Calculated properties

Compound, System, Theory, Remark, Result
"OH-terminated wz-CoO(0001), 5.7 bridge-bonded OH per nm², a model for cobalt's native oxide", "reaction O-H* + Ru(EtCp)2 → O-Ru(EtCp)* + EtCpH (Ru(EtCp)2 = bis(ethylcyclopentadienyl)ruthenium) at a full inhibitor layer of acetylacetone (enol) (bound by Hacac + OH* → C5H7O2* + H2O; 2.8 per nm²), less one molecule per cell,, cell footprint 1.40 nm², gas pressure set to 10 Pa", transition-state theory on optB88-vdW//r²SCAN+rVV10, not checked against measurements; an unconfirmed saddle; other bonds change too; this method nearly closes the oxide's gap; with estimated vibrations, "log10 of the site-normalised net rate (s⁻¹) at 150 °C, parallel reactions not considered -19.5; log10 of the site-normalised net rate (s⁻¹) at 250 °C, parallel reactions not considered -15.9; log10 of the site-normalised net rate (s⁻¹) at 350 °C, parallel reactions not considered -13.5"
gas-phase reaction ZrCl3(OiPr) → ZrHCl3 + Me2CO, -, transition-state theory on ωB97M-V//PBE0-D3(BJ), not checked against measurements; the saddle lies below the separated products; a structure keeps a stray imaginary mode, log10 of the high-pressure-limit rate constant in s⁻¹ at 200 °C -9.8; log10 of the high-pressure-limit rate constant in s⁻¹ at 300 °C -4.9; log10 of the high-pressure-limit rate constant in s⁻¹ at 400 °C -1.4